First-principles data

rhombohedral ScBr3 (space group R-3c, No. 167)
functional: MPB, on r2SCAN with the gap of HSE06
least pitch of two waveguides at 450 nm: 634 nm

orthorhombic TiSiO4 (space group Cmc2_1, No. 36)
functional: r2SCAN
bulk modulus: 62 GPa

orthorhombic NaAl(CN2)2 (space group Pnma, No. 62)
functional: HSE06, on the structure from r2SCAN+rVV10, of the electrons alone, at long wavelengths
birefringence in HSE06: 0.403
refractive index in HSE06: 1.687

cubic LiBiSe2 (space group Fd-3m, No. 227)
functional: G0W0@r2SCAN (with r2SCAN's spin-orbit coupling added)
calculated least direct gap by G0W0 with spin-orbit coupling: 1.81 eV
calculated excess of the least direct gap over the band gap by G0W0 with spin-orbit coupling: 0.27 eV

monoclinic Ag2NOF7 (space group C2, No. 5)
functional: r2SCAN+rVV10
density: 3.72 g/cm³
energy above competing phases: 23 meV/atom
cohesive energy: 2.83 eV/atom

cubic CsCu3Se3 (space group Pm-3n, No. 223)
functional: r2SCAN, from the optical spectrum
plasma energy of the free electrons: 2.71 eV

CsAgTe (space group P63/mmc)
functional: HSE06
calculated band gap: 1.46 eV

monoclinic ScGaNb2O8 (space group P2, No. 3), (100)-oriented surface
functional: r2SCAN
remark: perhaps lowered by a distortion
surface energy: 1.54 J/m2

orthorhombic CaNiCo2O6 (space group Cmcm, No. 63), temperature: 300
functional: Boltzmann equation in PET-MAD, on a structure that the potential relaxed and DFT didn't
share of the lattice thermal conductivity that is tunnelling between modes at 300 K by the Boltzmann equation in a learned potential: 1.00 %
share of the heat-carrying phonons' scattering that is by four-phonon collisions at 300 K by the Boltzmann equation in a learned potential: 5.0 %
free path beyond which half of the heat is carried at 300 K by the Boltzmann equation in a learned potential: 36.9 nm
lattice thermal conductivity along a at 300 K by the Boltzmann equation in a learned potential: 37.87 W/(m K)
lattice thermal conductivity along b at 300 K by the Boltzmann equation in a learned potential: 36.95 W/(m K)
lattice thermal conductivity along c at 300 K by the Boltzmann equation in a learned potential: 7.49 W/(m K)

cubic CuSb2 (space group Fm-3m, No. 225)
functional: r2SCAN+rVV10, from the Fermi surface
mean plasma frequency: 9.63 eV

cubic Sr21La6O26 (space group Fm-3m, No. 225), (210)-oriented surface
functional: r2SCAN
surface energy: 0.80 J/m2

monoclinic BiAlSe2 (space group C2/c, No. 15)
functional: r2SCAN+rVV10
density: 6.58 g/cm³
cohesive energy: 3.61 eV/atom
states at Fermi level: 0.112 per eV per atom

monoclinic Sr2InIrO6 (space group C2/m, No. 12)
functional: r2SCAN
density: 7.31 g/cm³
energy above competing phases: 11 meV/atom
cohesive energy: 5.09 eV/atom

orthorhombic ZnSiS3 (space group C222_1, No. 20), temperature: 300
functional: r2SCAN+rVV10
lattice thermal conductivity in its best direction at 300 K by the Boltzmann equation in r2SCAN: 11.63 W/(m K)
mean lattice thermal conductivity with one isotope of each element at 300 K by the Boltzmann equation in r2SCAN: 9.82 W/(m K)
share of the heat-carrying phonons' scattering that is by four-phonon collisions at 300 K by the Boltzmann equation in r2SCAN: 7.3 %
free path beyond which half of the heat is carried at 300 K by the Boltzmann equation in r2SCAN: 146.3 nm
lattice thermal conductivity along a at 300 K by the Boltzmann equation in r2SCAN: 10.39 W/(m K)
lattice thermal conductivity along b at 300 K by the Boltzmann equation in r2SCAN: 6.85 W/(m K)

In4C6Te5 (space group P3m1)
functional: HSE06
calculated band gap: 0.10 eV

Rb2MgSnTe4 (space group I-42m)
functional: HSE06
calculated band gap: 1.76 eV

trigonal CaZnSbBr (space group P-3m1, No. 164), temperature: 900, bands: hse06, carriers: electrons, doping: 19
functional: r2SCAN's bands fitted to HSE06's (with spin-orbit coupling)
band gap of the bands used, in HSE06 with spin-orbit coupling: 0.83 eV

MgW2C3 (space group P63/mmc)
functional: r2SCAN
logarithmic mean energy of the phonons that couple in r2SCAN: 27.5 meV
London penetration depth without defects in r2SCAN: 66 nm
coherence length without defects in r2SCAN: 18 nm
spread of the superconducting gap over the Fermi surface in r2SCAN: 29 %
product of λ and the phonons' mean square energy in r2SCAN: 1646 meV²

trigonal Mg9GaO8 (space group P-3m1, No. 164)
functional: r2SCAN
contrast of the reflectance between polarisations at 555 nm: 31 points

rhombohedral RbSn2P2 (space group R-3m, No. 166), (0001)-oriented surface
functional: r2SCAN
work function: 1.11 eV

β-Ga2O3, carriers: electrons
functional: PBEsol, with the gap widened to HSE06's
electronic permittivity with the gap widened to HSE06's: 3.6
static permittivity with the gap widened to HSE06's: 11.4

HfTiSnO6 (space group Pna21)
functional: r2SCAN, of the electrons alone, at long wavelengths
birefringence: 0.079
refractive index: 2.223

trigonal Be15Cr2O18 (space group P-31m, No. 162)
functional: r2SCAN+U
density: 3.40 g/cm³
energy above competing phases: 45 meV/atom

rhombohedral Ru2Se3S (space group R-3, No. 148)
functional: r2SCAN+rVV10
net moment: 0.00 μB/atom

M-YTaO4
functional: r2SCAN
bulk modulus: 163 GPa

GdFeO3-type SrRuO3
functional: r2SCAN
largest atomic moment: 1.13 μB
magnetisation: 0.38 T
size of the spin polarisation at Fermi level: 100 %
lead of parallel spins over the best other order: 81 meV per magnetic atom
lab value: ordered moment = 1.4 μB (perovskite, for Ru, neutron diffraction), saturation magnetisation = 0.25 T (orthorhombic, 0 K)

orthorhombic PtGeS (space group Pmn2_1, No. 31)
functional: r2SCAN+rVV10
density: 9.49 g/cm³
cohesive energy: 5.07 eV/atom

tetragonal CuBe4 (space group I4/m, No. 87)
functional: r2SCAN
volume: 8.5 Å³/atom

orthorhombic CsYAgTe3 (space group Cmcm, No. 63)
functional: optB86b-vdW
density: 5.66 g/cm³
energy above competing phases: 35 meV/atom
states at Fermi level: 0.48 per eV per atom

NaSc2PS2 (space group P-3m1)
functional: r2SCAN+rVV10
density: 2.95 g/cm³
energy above competing phases: 10 meV/atom
cohesive energy: 5.13 eV/atom

tetragonal Sc2Pt2GeTe (space group I-42d, No. 122)
functional: r2SCAN
energy of formation: -1.19 eV/atom

tetragonal Li3PtGe2 (space group I4_1/amd, No. 141)
functional: r2SCAN
net moment: 0.00 μB/atom